First-principles data

r2SCAN+U+rVV10 predicts that SnMoO₂ in P2/c, monoclinic has an EFG tensor eigenvalue Vzz for Sn of 13.6 ×10²¹ V/m², an EFG asymmetry (Sn) of 0.07, an EFG tensor eigenvalue Vzz for Mo of 3.71 ×10²¹ V/m², an EFG asymmetry (Mo) of 0.28, a magnitude of e²qQ/h at the Mo site of 1.97 MHz and a highest-frequency Mo NQR line of 0.584 MHz.

r2SCAN meta-GGA predicts that Y₃Ga₄Al₇ in C2/m, monoclinic has a mean Bader charge on yttrium atoms of 1.50 e, a mean Bader charge on gallium atoms of -2.10 e and a mean Bader charge on aluminum atoms of 0.55 e.

r2SCAN shifted to the HSE06 gap predicts that NbMn₂P₁₂ in C2/c, monoclinic has a n at 589 nm along the indicatrix axis 8° from the crystallographic c axis of 4.22, a refractive index along the b axis at 589 nm of 4.29 and a refractive index at 589 nm nearly parallel to a* of 4.34.

r2SCAN+rVV10 gives ordered KI₀.₂₅Br₀.₅Cl₀.₂₅ in Imma, orthorhombic a mean Bader charge on potassium atoms of 0.84 e, a mean Bader charge on iodine atoms of -0.80 e, a mean Bader charge on bromine atoms of -0.84 e and a mean Bader charge on chlorine atoms of -0.87 e.